First-principles data

Within r²SCAN+rVV10, a surface W atom (bonded to 10 W, and to Al of the adsorbate; level with the adsorbate-free surface's top heavy atom; one of 2 alike) beside reacted AlCl3 (split into AlCl (on W) and 2 × Cl (on W)) on clean W(110) surface (surface concentration Γ = 0.88 nm⁻²) (remark: other products may be lower) is found to have a shortest bond length W-W of 2.65 Å, a longest bond length W-W of 3.27 Å and a bond length W-Al (to the adsorbate) of 2.57 Å.